First-principles data

| Formula | Space group | Case | Functional | Result |
|---|---|---|---|---|
| tetragonal RuCu$_{2}$Zn$_{5}$ | I4/mmm, no. 139 | - | r2SCAN | plasma frequency anisotropy ω$_{p}$,mid/ω$_{p}$,max along the principal axes 1; solar absorptance of a flat surface 39 %; daylight transmittance at a film thickness of 200 nm 0.00 %; negative of the ratio of the real to the imaginary part of the permittivity at 555 nm 0.00; reflectivity R(λ = 555 nm) 48 %; absolute reflectance anisotropy between polarizations at 555 nm 17 points |
| hexagonal TiCrB$_{4}$ | P6/mmm, no. 191 | - | r2SCAN | net magnetic moment μ 0.33 Bohr magnetons per atom |
| cubic pyrochlore Cd$_{2}$Nb$_{2}$O$_{7}$ | - | - | r2SCAN | high-frequency dielectric constant ε$_{∞}$ (r2SCAN) 5.84 |
| cubic NbNi$_{4}$Au | F-43m, no. 216 | - | Ziman's formula (on r²SCAN's electron-phonon coupling, with PBEsol's spin-orbit correction) | (1/ρ)(dρ/dT) of the phonon-limited resistivity at 300 K in r2SCAN with any SOC correction 0.370 % per K |
| orthorhombic ZnV$_{3}$O$_{8}$ | Iba2, no. 45 | - | r²SCAN+U, with HSE06's ε∞ | static dielectric constant 12.4 |
| BaSn3S4 | Pm | - | AMSET (on HSE06's bands) | electron mobility (μ$_{e}$) in the PD 60.6 cm²/Vs; μ$_{p}$ in the photodiode 46.6 cm²/Vs |
| monoclinic Ca$_{2}$AuTaO$_{6}$ | P2$_{1}$/m, no. 11 | - | r2SCAN | density ρ 7.03 g cm⁻³; decomposition energy (negative if stable) 66 meV per atom; atomization energy per atom 5.77 eV atom⁻¹ |
| orthorhombic Sc$_{2}$Au | Pnma, no. 62 | element: Au | PBEsol, harmonic | minimum PBEsol ω$_{opt}$ at Γ (< 0 if imaginary) 60 1/cm; PBEsol maximum zone-center phonon frequency without the nonanalytic term 254 1/cm; PBEsol-calculated frequency of the lowest-lying cell-doubling phonon (negative for an unstable mode) 33 1/cm; GGA-PBEsol frequency of the leading phonon instability (negative, 0 if absent) 0 1/cm; maximum lattice vibrational frequency at the PBEsol level 257 1/cm; average phonon frequency (PBEsol) 152 1/cm |